Q: What does PET-OMat-S (machine-learned potential) give for PdNi5 (space group P-62m, #189) (at the lattice parameters of MnNi5)?
A: The elastic modulus C44 is 58.94 GPa, the Poisson's ratio (Voigt–Reuss–Hill average) is 0.355, the isotropic aggregate V_P is 5.844 km s⁻¹, the polycrystalline transverse sound velocity is 2.770 km s⁻¹ and the Debye temperature Θ_D from the average sound velocity is 415.9 K.

Q: What does MACE-MPA-0+D3(BJ) (machine-learned potential) give for InScZnO4 (space group R3m, #160)?
A: The elastic modulus C44 is 47.02 GPa, the Poisson's ratio (Voigt–Reuss–Hill average) is 0.342, the isotropic aggregate V_P is 6.182 km s⁻¹, the polycrystalline transverse sound velocity is 3.029 km s⁻¹ and the Debye temperature Θ_D from the average sound velocity is 432.6 K.

Task: estimate the DFT-LDA result for Hf3VCo4 (space group P4/mmm, #123) (remark: doubtful).
Answer: elastic modulus C44 44.80 GPa, Poisson's ratio (Voigt–Reuss–Hill average) 0.411, isotropic aggregate V_P 4.524 km s⁻¹, polycrystalline transverse sound velocity 1.762 km s⁻¹ and Debye temperature Θ_D from the average sound velocity 248.6 K

Task: estimate the MACE-MPA-0 (machine-learned potential) result for Ni2CoAl3 (space group P4/mmm, #123) (at the lattice parameters of Pt2CoAl3).
Answer: elastic modulus C44 61.62 GPa, Poisson's ratio (Voigt–Reuss–Hill average) 0.258, isotropic aggregate V_P 5.320 km s⁻¹, polycrystalline transverse sound velocity 3.039 km s⁻¹ and Debye temperature Θ_D from the average sound velocity 421.7 K

Task: estimate the PET-OMat-S (machine-learned potential) result for MnMoP2 (space group P63/mmc, #194).
Answer: elastic modulus C44 170.4 GPa, Poisson's ratio (Voigt–Reuss–Hill average) 0.235, isotropic aggregate V_P 6.904 km s⁻¹, polycrystalline transverse sound velocity 4.065 km s⁻¹ and Debye temperature Θ_D from the average sound velocity 562.6 K

Task: estimate the SevenNet-l3i5 (machine-learned potential) result for UFe6Ge6 (space group P6/mmm, #191).
Answer: elastic modulus C44 31.73 GPa, Poisson's ratio (Voigt–Reuss–Hill average) 0.365, isotropic aggregate V_P 4.766 km s⁻¹, polycrystalline transverse sound velocity 2.194 km s⁻¹ and Debye temperature Θ_D from the average sound velocity 303.9 K

Q: What does PET-OMat-S (machine-learned potential) give for Nb3Ru4Zn (space group R-3m, #166)?
A: The elastic modulus C44 is 61.16 GPa, the Poisson's ratio (Voigt–Reuss–Hill average) is 0.351, the isotropic aggregate V_P is 5.547 km s⁻¹, the polycrystalline transverse sound velocity is 2.658 km s⁻¹ and the Debye temperature Θ_D from the average sound velocity is 356.8 K.

Q: What does PET-MAD-S 1.6 (machine-learned potential) give for CsKH2Cl4 (space group I422, #97)?
A: The elastic modulus C44 is 5.44 GPa and the Poisson's ratio (Voigt–Reuss–Hill average) is 0.346.

Task: estimate the SevenNet-l3i5 (machine-learned potential) result for MgNdNi2P2 (space group P-3m1).
Answer: elastic modulus C44 54.76 GPa, Poisson's ratio (Voigt–Reuss–Hill average) 0.330, isotropic aggregate V_P 5.698 km s⁻¹, polycrystalline transverse sound velocity 2.871 km s⁻¹ and Debye temperature Θ_D from the average sound velocity 382.7 K

Q: What does PET-OMat-S (machine-learned potential) give for Ta5Mo2 (space group R-3m, #166)?
A: The elastic modulus C44 is 60.04 GPa, the Poisson's ratio (Voigt–Reuss–Hill average) is 0.385, the isotropic aggregate V_P is 4.277 km s⁻¹, the polycrystalline transverse sound velocity is 1.851 km s⁻¹ and the Debye temperature Θ_D from the average sound velocity is 240.0 K.

Task: estimate the MACE-MPA-0 (machine-learned potential) result for TiNb4 (space group I4/m, #87).
Answer: elastic modulus C44 9.28 GPa, Poisson's ratio (Voigt–Reuss–Hill average) 0.435, isotropic aggregate V_P 4.662 km s⁻¹, polycrystalline transverse sound velocity 1.583 km s⁻¹ and Debye temperature Θ_D from the average sound velocity 204.1 K

Q: What does EAM (force field) give for FeCo2Pd (space group P3m1, #156)?
A: The elastic modulus C44 is 47.70 GPa, the Poisson's ratio (Voigt–Reuss–Hill average) is 0.354, the isotropic aggregate V_P is 4.983 km s⁻¹, the polycrystalline transverse sound velocity is 2.367 km s⁻¹ and the Debye temperature Θ_D from the average sound velocity is 343.1 K.